A Ru atom occupying a W lattice site in orthorhombic WO3 in Pbcn (1 in 8) was studied in PBEsol (remark: doubtful: the moment doesn't fit the electron count, so bands are partly filled on this k-mesh), where its net spin moment of the cell equals 1.333 μB and its largest spin moment on one atom equals 0.518 μB.
kesterite Cu2ZnSnS4 was studied in r2SCAN+D3(BJ), where its theoretical widest gap near the Fermi level equals 0.473 eV and its theoretical gap between filled and empty levels equals 0.473 eV.
The (100) facet of W4Mn in I4/m (6.9 Å film) was studied in r2SCAN, where its mean distance to the nearest neighbour equals 2.624 Å, its distance between the film's outermost nuclei equals 5.983 Å and its shortest distance between two atoms equals 2.530 Å.
Within r2SCAN+rVV10, the (110) surface of RuNi4 in I4/m (7.9 Å film) is found to have a surface energy of 3.06 J/m2.
Within HISS, the (11-20) facet of Li2Nb2Se3S in P3m1 (6.9 Å film) is found to have a theoretical smallest direct gap of 0.330 eV.
The (001) facet of ZrCoGe in P4/nmm (12.8 Å film) was studied in r2SCAN, where its surface energy equals 1.41 J/m2.
The (110) facet of Ti4CrPd3 in P4/mmm (10.3 Å film) was studied in r2SCAN, where its density of states within about 0.2 eV of the Fermi level equals 0.870 states/eV per atom, its spin polarisation near the Fermi level equals 8.68 % and its largest spin moment on one atom equals 3.159 μB.
Zr2Co3Al in P6_3/mmc was studied in PBEsol, where its lowest optical phonon at the zone centre (negative if imaginary) equals 60.42 cm⁻¹.
Within PBEsol, the (11-20) surface of NbPtCu in P-6m2 (8.6 Å film) is found to have a surface energy of 2.53 J/m2.
A neutral Si-site vacancy (4-fold site) in Zr3Ni2Si4 in C2/m (27-atom cell, from the pure elements) was studied in HSE06 (remark: doubtful: it includes the strain energy of another functional's geometry), where its formation energy equals 3.41 eV.
Within r2SCAN, a neutral Ge vacancy (12-fold site) in Hf10Ge7 in P-31m (34-atom cell, Ge-rich) is found to have a formation energy of 4.11 eV.
Within SOGGA, a Cd atom occupying an In lattice site in Zr5InPb3 in P6_3/mcm (1 in 4) is found to have a substitution energy of 0.40 eV.
The (010) facet of In2Te in Cmcm (19.4 Å film) was studied in HSE06 (remark: doubtful: it includes the strain energy of another functional's geometry), where its surface energy equals 0.28 J/m2.
The (11-20) facet of LaHfSbO6 in P312 (5.4 Å film) was studied in HSEsol, where its electron affinity equals 3.56 eV.
A neutral Al-site vacancy (site 5 of 6) in NiAgCu2Al6 in Cm (30-atom cell) was studied in HSE06, where its density of states within about 0.4 eV of the Fermi level equals 0.183 states/eV per atom.
The (10-10) facet of Ti3TaSn2 in P-3m1 (8.1 Å film) was studied in r2SCAN, where its surface energy equals 1.77 J/m2.
Within HSE06, the (110) facet of V3Rh2Pt in P4/mmm (3.8 Å film) (remark: doubtful: it includes the strain energy of another functional's geometry) is found to have a surface energy of 2.69 J/m2.
Within M06-SX, an As atom occupying a Zn lattice site (site 1 of 8) in ZnS in P3m1 (1 in 24) (remark: doubtful: the run may have ended in a false, metastable or unconverged electronic or spin state) is found to have a theoretical gap between filled and empty levels of 0.780 eV.
A neutral O interstitial in Sn3GeO8 in Cm (36-atom cell) was studied in HSE06, where its largest shift of a host atom equals 0.724 Å.
Within r2SCAN, the (100) facet of TaNbWSi6 in Fmm2 (6.9 Å film) is found to have a theoretical band gap of 0.00 eV.
Within LDA, the (001) facet of KNaZnO2 in C2/c (8.9 Å film) is found to have an ionization potential of 4.01 eV.
Within r2SCAN+D3(BJ)+SOC, BaSr2S3 in C2/c is found to have a volume of 29.0 Å³/atom.
Within r2SCAN, a neutral Rh vacancy in RhPt2B in Pmmn (32-atom cell) is found to have a mean outward shift of the defect site's first shell of neighbours of 0.059 Å and a largest shift of a host atom of 0.135 Å.
Within TM, a Ta atom occupying a Zr lattice site (next to 3 S and 3 Se) in a sheet of Zr2TiS3Se3 (1 in 6) is found to have a work function of 5.30 eV.